Compound; Space group; System; Theory; Remark; Result
Y2Rh3Sn5; Cmc21; r2SCAN structure, axes a < c < b; r2SCAN with spin–orbit coupling; -; "resistivity–mean free path product for transport along a, constant-λ approximation 10.7 ×10⁻¹⁶ Ω m²; b-axis ρ₀λ figure of merit in the constant-mean-free-path approximation 96.7 ×10⁻¹⁶ Ω m²; ρλ along the c axis at constant λ 38.9 ×10⁻¹⁶ Ω m²; ρ0λ from the directionally averaged conductivity in the constant-mean-free-path approximation 23.2 ×10⁻¹⁶ Ω m²"
the gas-phase ion-pair formation e⁻ + CH2(SiH3)2 → SiH3CH2SiH2⁺ (rearranged) + H⁻ + e⁻; -; parent molecule: 1,3-disilapropane; CCSD(T)//ωB97X-D3(BJ); not checked against measurements; thermodynamic threshold (T = 0 K) 9.84 eV
gaseous Si5H12; -; name: neopentasilane; CCSD(T)//ωB97X-D3(BJ); not checked against measurements; "adiabatic electron affinity 0.17 eV; anion VDE 1.39 eV"
interstitial H at the coincidence interface of Si-terminated CoSi2(111) with two sheets of graphene; -; one solute atom per 1.10 nm², matched at 3:7 surface cells, rotated by 10.9°, graphene strained by 0.1% and 0.1%; r2SCAN+rVV10; "not checked against measurements; an idealized interface, with no sites tried inside the graphene"; free-surface segregation energy from an interstitial site in bulk CoSi2 (negative if bound) (solute on the graphene fracture surface) 0.61 eV
bare C54-TiSi2(001); -; bis(cyclopentadienyl)dihydridomolybdenum adsorbed, 1.57 nm² cell, gas at 10 Pa; transition-state theory on rev-vdW-DF2//r2SCAN+rVV10; "not checked against measurements; the adsorbed molecule has a nearly broken bond; the slab has a lower form"; log10 of the equilibrium fractional coverage by the intact molecule at 250 °C, ignoring reactions 0.0
amorphous Si3N4 (4.3 NH2/nm², 4.3 NH/nm²) after the reaction Mo(cht)(CO)3 → Mo(cht)(CO)2* + CO; -; reaction Mo(cht)(CO)2* + H2 → MoH(CO)2(cht·H)*, 1.16 nm² cell, gas at 10 Pa; transition-state theory on ωB97M-V//r2SCAN+rVV10; "not checked against measurements; a lower path may exist; its edge-sharing tetrahedra may be unusually reactive; one patch of a glass that a learned potential made; the slab has a lower form"; log10(k/s⁻¹) from the adsorbed state at 250 °C 0.3
free-standing Hf0.5Zr0.5O2 slab (parent phase: monoclinic P21/c, orientation: (001), cation layers: 6); -; Hf and Zr in alternate planes, with 3 H2O taken up on each face per 27 Å² cell; r2SCAN+rVV10; "not checked against measurements; some molecules are loosely bound and turn easily; sensitive to the arrangement of H"; "⟨dM–O⟩ for μ_3-O at the higher-E_vac surface 2.08 Å; average partial charge (Bader) of O with cation coordination number 3 at the higher-vacuum-level termination -1.29 e; average bond length d of OH with 1 cation neighbor on the higher-vacuum-level side 2.15 Å; atoms-in-molecules (AIM) charge averaged over OH species bonded to 1 cation on the face with the higher-lying vacuum level -0.70 e; mean bond length of OH with 2 nearest-neighbour cations at the face of higher vacuum energy 2.15 Å; atoms-in-molecules (AIM) charge averaged over OH species bonded to 2 cations on the face with the higher-lying vacuum level -0.68 e"
low quartz (SiO2); -; native silicon interstitial, in its lowest form at each charge; DD-r2SCAN; "a doubtful state; depends on the cell's size; not checked against measurements"; "pressure derivative of the (+4/+2) level position above the valence-band maximum 63 meV/GPa; d[EC − ε(+4/+2)]/dP 66 meV/GPa"
antipolar orthorhombic (Pbca) HfO2 with Gd on 6.25% of the cation sites and Ta on 6.25% of the cation sites; -; stress-free, one quasi-random Hf28Gd2Ta2O64 cell; r2SCAN; not checked against measurements; "shortest pseudocubic lattice parameter 5.025 Å; second-longest pseudocubic lattice parameter 5.080 Å; largest pseudocubic lattice parameter 5.240 Å"
interstitial hydrogen near the interface between amorphous Al2O3 and bixbyite In2O3(001); -; 7.3 Å into the bixbyite In2O3 from interface 1, bonded to 1 O at charge +1, bonded to 2 In at charge -1; HSE06; one site in one model; "M_tot (spin) for charge state -1 0.00 μB; shortest bond length of the H atom, to In, charge state -1 2.054 Å; intrinsic atomic orbital charge, H atom, q = -1 -0.25 e"
reaction Mo(Cp)* + O* → Mo(cyclo[CCHCHCHCH])* + OH* on Mo(111); -; -; rev-vdW-DF2; this method puts whole depositions too far uphill; energy change of the surface reaction, each species adsorbed on its own 0.87 eV
gas-phase electron-impact dissociative ionization e + SnClI3 → SnI3⁺ + Cl + 2e; -; -; B2GP-PLYP-D3(BJ)//ωB97X-D3(BJ); not checked against measurements; thermodynamic threshold (T = 0 K) 10.96 eV
hydrogenated amorphous silicon carbonitride (SiCN:H) with 39% H (modelled as Si36N22C28H54); -; one CH4 molecule, at one cell's lowest site, centred 2.33 Å from the nearest atom of the undisturbed glass, closest contact H to H 2.15 Å, at rest; r2SCAN+rVV10; the glass is a bond-switching model; "7th highest harmonic normal-mode frequency of the gas species with the glass network fixed 1320 cm^-1; 8th highest harmonic normal-mode frequency of the gas species with the glass network fixed 1320 cm^-1; 9th highest harmonic normal-mode frequency of the gas species with the glass network fixed 1310 cm^-1; 10th highest harmonic normal-mode frequency of the gas species with the glass network fixed 330 cm^-1; 11th highest harmonic normal-mode frequency of the gas species with the glass network fixed 260 cm^-1; 12th highest harmonic normal-mode frequency of the gas species with the glass network fixed 230 cm^-1"
C; Fd-3m; substitutional beryllium dopant, net spin 1 μB at charge -1 and 0 μB at charge -2; r2SCAN; such energies were too low in their lab check; "vertical emission energy for radiative capture of an electron by the defect in charge state -1 2.22 eV; vertical photoionization energy for electron emission from charge state -2 2.72 eV; classical (Franck-Condon) emission energy for radiative hole capture at charge -2 1.64 eV; vertical photoionization energy for hole emission from charge state -1 2.14 eV"
silicon dangling bond with two Si neighbors and one O neighbor, near the interface of a HfO2/SiO2 bilayer on Si(001); -; 0.6 Å into the Si from interface 1, the upper (001) face of Si against SiO2, total charge 0, reaction: Si• + H2 → Si-H + H; r2SCAN+rVV10; "one path at one site in one model; the released atom ends up bonded, not free; the same calculation in HSE06 missed its lab check"; "formation energy of the initial state from the neutral dangling bond and gas-phase H2 -0.35 eV; apparent activation energy relative to the separated neutral dangling bond and gas-phase H2 0.82 eV; EFS − E(DB⁰) − E(H2, gas) 0.13 eV; reaction energy at infinite separation of reactants and products 1.09 eV"
decomposition of adsorbed SiCl3OCH(CH2N(CH3)2)(CH3) to adsorbed SiCl2OCH(CH2N(CH3)2)(CH3) and an adsorbed chlorine atom on the silicon-terminated (111) surface of NiSi2; -; -; RPBE//rev-vdW-DF2; not checked against measurements; energy change of the surface reaction, each species adsorbed on its own -0.40 eV
InAs; -; antimony incorporated on the arsenic sublattice, neutral, 1e20 defects/cm³; r2SCAN + T-matrix and Boltzmann transport; "this method missed its lab check; the host's gap nearly or wholly closes in this functional"; "average defect scattering rate of 0.5 THz phonons from mass contrast alone 0.011 ns⁻¹; average defect scattering rate of 1 THz phonons from mass contrast alone 0.34 ns⁻¹; average defect scattering rate of 1.5 THz phonons from mass contrast alone 4.9 ns⁻¹; average defect scattering rate of 2 THz phonons from mass contrast alone 2.2 ns⁻¹"
rutile GeO2; P42/mnm; N on O's site, charge -1; HSE06; -; "d_N–Ge (3 nearest Ge) 1.82 Å; spring constant along the N–Ge axis for each of the 3 nearest Ge atoms 17.1 eV/Å²"
amorphous gallium zinc oxide with an atomic Ga:Zn ratio of 1:1; -; "O atom (bonded to 2 Ga and 2 Zn; to 2 Ga and 1 Zn without the defect; 2.59 Å from the defect) at an O vacancy holding one H (charge +1; as H on metal; the missing O was bonded to 2 Ga and 1 Zn; nearest metals Zn at 1.9 Å, Ga at 2.1 Å, Ga at 2.2 Å, Ga at 3.2 Å and Zn at 3.2 Å)"; r2SCAN; "such values missed their lab check; a learned potential made the glass"; "NQCC C_Q for ¹⁷O 2.29 MHz; quadrupole asymmetry parameter η 0.71"
Si3N4-covered Si(001); -; "Si atom (bonded to 1 H at 1.52 Å and 4 N at 1.80 to 1.92 Å; bonded to the added H; 1.5 Å into the amorphous Si3N4 from the interface) at interstitial H (charge -1; 1.1 Å into the amorphous Si3N4 from the interface) in a stack"; PBEsol ΔSCF on HSE06 geometries; "atoms' shifts narrowly missed their lab check; one small model of the interface; the frozen core made Si's shifts 12% too large in test molecules"; "Si 2p core-level shift relative to the same atom in the defect-free structure -1.07 eV; Si 2p core-level shift in the initial-state approximation, with respect to the same atom in the absence of the defect -0.94 eV; contribution of final-state screening to the silicon 2p XPS shift compared with the same atom without the defect -0.13 eV"
bare Al(111); -; "surface Al atom (bonded to 6 Al, and to Cl of the adsorbate; 0.6 Å above the adsorbate-free surface's top heavy atom; one of 2 alike) beside the adsorbed product of the step MoCl4* → MoCl3* + Cl* (earlier: MoCl5 dissociates at its bond to Cl), coverage 0.91 per nm²"; RPBE ΔSCF on r2SCAN+rVV10 geometries; "its lab check passed, but had no case like this; the product may have lower forms"; "aluminum 2p3/2 electron binding energy below the Fermi level after calibration against a single experimental peak 72.94 eV; XPS chemical shift of Al 2p3/2 from the substrate component 0.30 eV"
gas-phase reaction Zr(OMe)3(OEt) → ZrH(OMe)3 + MeCHO; -; -; CCSD(T)//ωB97M-V; "not checked against measurements; the saddle lies below the separated products"; single-step barrier height in enthalpy at 298 K 204.7 kJ/mol
Σ11 (113)[1-10] symmetric tilt grain boundary in CsCl-type NiAl; -; -; PBEsol; not checked against measurements; GBE (grain boundary energy) 1.076 J/m2
clean c-TaN(100) with a distorted structure; -; C atom (bonded to 3 H and C) of intact adsorbed EtSH, coverage 0.65 per nm²; r2SCAN on r2SCAN+rVV10 geometries; "the thin slab distorts; the surface is metastable, as it has a lower form"; C Bader charge (ground state) 0.06 e
SiH2N(CH3)2* dissociation into N(CH3)2* and SiH2* on W(110); -; -; rev-vdW-DF2; this method missed its lab check; activation energy from the adsorbed reactant 0.36 eV
(Ca, Sn)-codoped w-AlN with Ca on 12.5% and Sn on 12.5% of cation sites; -; stress-free, one quasi-random Al36Ca6Sn6N48 cell; LDA; the same calculation in r2SCAN+rVV10 missed its lab check; squared thickness-mode coupling factor k_t² 9.0 %
dissociation of adsorbed CH3OH into adsorbed CH2OH and H on CO-precovered Rh(111) (9.9 CO per nm²); -; 1.01 nm² cell; optB88-vdW//rev-vdW-DF2; not checked against measurements; energy change of the surface reaction, each species adsorbed on its own 0.60 eV
4H-SiC; -; fluorine incorporated on the carbon sublattice, 4H polytype, charge +2, spin 1/2, on the quasi-cubic site of C, about Cs symmetry, nucleus: Si with 4 C at 1.88 to 1.89 Å, 3.14 Å from the atom with the most spin; HSE06; "this charge is never the stable one; the isotropic part lacks core polarization"; "smallest-magnitude principal value of the ²⁹Si hyperfine tensor -107 MHz; intermediate-magnitude principal value of the ²⁹Si hyperfine tensor -107 MHz; largest-magnitude principal component of A(²⁹Si) -110 MHz"
Si; -; substitutional lead dopant, neutral; r2SCAN; -; isotropic on-site force constant of Pb 11.6 eV/Å²
V_O near the a-Al2O3/a-InGaZn4O7 interface; -; 2.1 Å into the amorphous Al2O3 from interface 2, total charge +1, reaction: H in the O vacancy → the vacancy + H on a nearby anion; HISS + transition-state theory with a kT/h prefactor; "one path at one site in one model; the reactants have a lower arrangement; not checked against measurements"; "log10 kf (kf in s⁻¹, ZPE-corrected) at 125 °C -4.5; log10 kf (kf in s⁻¹, ZPE-corrected) at 400 °C 2.8"
Ge (Fd-3m) doped with 0.781 at.% substitutional Si (3.4×10²⁰ cm⁻³); -; periodic array of neutral dopants, at the undoped r2SCAN lattice, no spin-orbit coupling, conduction band edge taken at L; HSE06 on r2SCAN geometries; not checked against measurements; impurity potential seen by electrons 0.02 eV from EC at a crystal momentum transfer of 0.96 Å⁻¹ (rms matrix element × V_cell) 14 eV Å³
polar Pca2₁ ZrO2 containing Gd on 12.5% of cation sites together with compensating O-site vacancies on 3.12% of O sites; -; (001) film at 0% biaxial strain, one quasi-random Zr28Gd4O62 cell, single domain, axis 1 the long one and 3 along the polarization as counted from fluorite; r2SCAN+rVV10; "not checked against measurements; a more distorted form of the stress-free polar phase is lower"; "piezoelectric stress coefficient e33 -1.09 C m⁻²; piezoelectric stress coefficient e31 -0.14 C m⁻²; piezoelectric stress coefficient e32 -1.17 C m⁻²; piezoelectric stress coefficient e15 0.04 C m⁻²; piezoelectric stress coefficient e24 0.84 C m⁻²"